With AMSET without the carriers' screening of phonons (r²SCAN's bands fitted to HSE06's, with spin-orbit coupling), we obtain for Cd2SeS (P3m1) an AMSET-calculated electron mobility μe at room temperature of 295 cm²/(V s), a maximum n-type power factor at room temperature (AMSET) of 2.4 μW/(cm K²), an AMSET-predicted Seebeck coefficient α at room temperature for 10¹⁹ cm⁻³ electron doping of -95 μV K⁻¹, a maximum figure of merit zT under electron doping at room temperature using an assumed lattice thermal conductivity of 0.07, a μe (AMSET, 300 K, second-best axis) of 289 cm²/(V s) and a Fröhlich scattering rate for electrons in the pristine material at room temperature of 36.6 per ps.

Calculations on KNa2BN2 (I4/mmm) with G0W0 with the Bethe-Salpeter equation (from r²SCAN) (remark: estimated for the indirect exciton, with the direct one at 3.82 eV) yield a computed G0W0+BSE optical gap of 3.43 eV.

With DD-RSH-CAM with spin-orbit coupling, we obtain for AuInTe2 (Ibam) a computed lowest direct band-to-band transition energy minus band gap in DD-RSH-CAM of 0.00 eV.

Calculations on AsTeSe3 (P21/m) with G0W0 from r²SCAN yield a reduction in band dispersion at EF by G₀W₀ corrections to r²SCAN of -4 %, an occupied quasiparticle bandwidth from one-shot GW on r2SCAN of 6.25 eV and a Fermi-level renormalisation factor Z from single-shot GW on r²SCAN of 0.683.

Calculations on Fe5Si2B(100) (I4/mcm) with r2SCAN yield a γ_surf of 2.37 J/m^2.

With r²SCAN+rVV10, we obtain for Zr2Co2Zn (P4/mbm) a largest atom-resolved magnetic moment of 1.16 Bohr magnetons, a saturation magnetic polarisation Js of 0.00 T, a magnitude of the spin polarization at the Fermi level of 0.00 % and an energy advantage of parallel spin alignment over the best alternative arrangement of -11 meV per magnetic atom.

Calculations on Zn2TeS (I-42d) with HSEsol yield a computed bandgap of 2.48 eV. As measured, ZnS0.5Te0.5 (alloy) has a band gap of 2.36 eV.

With r²SCAN+rVV10, we obtain for HfWSi(001) (Pnma) a vacuum work function of 4.44 eV.

With r²SCAN+rVV10, we obtain for AgMgGaSe3(111) (Cc) a γ_surf of 0.56 J/m^2.

With r²SCAN+U, with HSE06's ε∞, we obtain for KBaGdMo3O12 (Cc) a static k value of 10.0.

Calculations on AgMgGaTe3 (Cm) with r²SCAN+rVV10 yield an atomic volume of 31.4 Å^3/atom.

With PBEsol, we obtain for ScPtAl (P-62m) an incompressibility of 136 GPa.

With r²SCAN+rVV10, we obtain for LiMgInO3 (Imm2) a density of 5.30 g/cc, a formation energy with respect to competing phases of 12 meV atom⁻¹ and an energy of cohesion of 4.77 eV atom⁻¹.

With r2SCAN, we obtain for Sc2InN (P63/mmc) a density of 5.29 g/cc, a formation energy with respect to competing phases of 39 meV atom⁻¹ and a Fermi-level density of states of 0.54 per eV per atom.

Calculations on PtS2 (R-3m) (carriers: electrons) with a model fitted to full electron-phonon transport (PBEsol, on bands fitted to HSE06's, with spin-orbit coupling) yield an optimal orientation-averaged n-type S²σ from a model fitted to full e-ph matrix elements of 38 μW/(cm K²).

With DD-r²SCANH with spin-orbit coupling, we obtain for AgIn5Se4S4 (P-42m) a smallest vertical gap relative to the band gap Eg, both from DD-r2SCANH of 0.16 eV.